Computed values

Compound & System & Method & Remark & NQCC C_Q for ¹⁷O [MHz] & Quadrupolar asymmetry parameter ηQ \\
\hline
amorphous In-Zn-O with In:Zn = 1:1 & O atom (neighbours Zn at 2.04 Å (which has 3 O), In at 2.10 Å (6 O), In at 2.15 Å (5 O); 2.36 Å from the defect) at an O vacancy with one H 2.2 Å away (charge -1; as H on metal; the missing O was bonded to 2 In and 1 Zn; the metals nearest to the vacant site are Zn at 1.7 Å, In at 1.7 Å, In at 1.9 Å, Zn at 3.1 Å and Zn at 3.5 Å) & LAK on r2SCAN geometries & such values missed their lab check; a learned potential made the glass; it may ionize in a larger cell; metals trap two of the electrons, and in HSE06 such forms are almost never as stable as charge +1 & 4.46 & 0.39 \\